Computed values

r2SCAN meta-GGA predicts that SrNi6Zn6 [#71] has a theoretical E_g of 0.00 eV.
r2SCAN meta-GGA gives Ag2In [#63] a lightness (L*) of 84, an a* coordinate in CIELAB color space of 0.00, a b* (CIELAB color) of -4 and a C* value in CIELAB color space of 4.
r2SCAN meta-GGA gives W5NiIr4 [#123] an interband contribution to ε_2 at 3 eV of 23 and an interband contribution to ε_2 at 5 eV of 15.
r2SCAN meta-GGA predicts that Sr2Pt6SiB [#166] has an interband contribution to ε_2 at 3 eV of 11 and an interband contribution to ε_2 at 5 eV of 5.4.
r2SCAN meta-GGA predicts that Zn5Al [P4/mmm] has a volume-normalised absorption cross-section of a small spherical particle in water over 400–700 nm of 6.5 μm²/μm³ and a volume-normalised absorption cross-section of a small spherical particle in water over 700–1350 nm of 0.40 μm²/μm³.
r2SCAN meta-GGA gives Ca3Cu3Ga8 [#12] a mean atomic volume of 17.9 Å3/atom.
r2SCAN meta-GGA predicts that PtCu4Zn4 [#139] has a plasma frequency of 7.57 eV, a root mean square (RMS) electron velocity on the Fermi surface of 9.59 ×10⁵ m/s, a ρ·λ of 8.58 ×10⁻¹⁶ Ω m², a min. plasma freq. of 7.42 eV, a max. plasma freq. of 7.86 eV and a resistivity–mean free path product along the best axis of 8.35 ×10⁻¹⁶ Ω m².
r2SCAN meta-GGA predicts that CsZn3F9 [P6/mmm] has a ρλ product along the least favorable axis of 28.3 ×10⁻¹⁶ Ω m².
r2SCAN meta-GGA gives Ba3Sr2Al5Sn [#187] an E_form of -0.40 eV/atom.
r2SCAN meta-GGA gives NiPt3 [I4/mmm] an abs(m_spin) on Ni (SOC) of 0.96 Bohr magnetons, an abs(m_spin) on Pt (SOC) of 0.31 Bohr magnetons and a total spin moment M_spin with spin–orbit coupling (SOC) of 1.80 μB per formula unit.
r2SCAN meta-GGA gives Pt2Cu5Al [#55] a hyperbolic bandwidth of 0.00 eV and an interband ε_2 averaged over 800–2500 nm of 50.
r2SCAN meta-GGA gives Sr2NiH5 [#107] a hole effective mass in the ab plane of 1.6 m_e and a hole effective mass along c of 25 m_e.